{"compound": "Ba4PI2Br3", "space_group": "Cm", "method": "PBEsol", "mean high-frequency relative permittivity": 4.242, "long-wavelength refractive index n∞ averaged over polarisation directions": 2.060}
{"compound": "ordered MgSe0.75Te0.25", "space_group": "Cm", "system": "ε = +1% along [010], all other strain components zero", "method": "PBEsol+D3(BJ)-ATM", "mean high-frequency relative permittivity": 5.027, "long-wavelength refractive index n∞ averaged over polarisation directions": 2.242}